DFT results

Q: What does r2SCAN give for Ag$_2$Au$_3$Zn$_8$ (space group C2/m)?
A: The width of the photon-energy range with hyperbolic dispersion is 0.00 eV and the mean imaginary dielectric constant ε₂ due to interband transitions at wavelengths of 800 to 2500 nm is 47.

Task: estimate the r2SCAN result for orthorhombic Dy$_2$TiO$_5$.
Answer: C$_{11}$ 218 GPa, C$_{12}$ 96.7 GPa, C$_{13}$ 105 GPa, C$_{22}$ 260 GPa, C$_{23}$ 125 GPa and C$_{33}$ 249 GPa

Task: estimate the r2SCAN result for LiBaNb$_2$O$_6$F (space group I-4m2).
Answer: mean Bader basin volume V$_{Bader}$ of Li 3.7 Å^3, mean Bader basin volume V$_{Bader}$ of Ba 20.4 Å^3, mean Bader basin volume V$_{Bader}$ of Nb 9.8 Å^3, mean Bader basin volume V$_{Bader}$ of O 16.5 Å^3 and mean Bader basin volume V$_{Bader}$ of F 11.6 Å^3

Task: estimate the r2SCAN result for RaZnCm2S5 (space group I4/mcm).
Answer: electric field gradient V$_{zz}$ at Ra -11.3 ×10²¹ V/m², EFG asymmetry (Ra) 0.00, electric field gradient V$_{zz}$ at Zn -3.18 ×10²¹ V/m², EFG asymmetry (Zn) 0.00, unsigned quadrupole coupling constant (QCC) of Zn 9.37 MHz and Zn NQR frequency ν$_{NQR}$ (highest line) 2.81 MHz